Q: What does HSE give for the (100) surface of BaCaCuO3 [C2/m] (12.4 Å film)?
A: The N(E) within ~0.2 eV of E_F is 0.086 states/eV per atom.